Calculated properties

Task: estimate the WC result for monoclinic Fe2S2SeTe (space group Pm).
Answer: density of states within about 0.2 eV of the Fermi level 0.241 states/eV per atom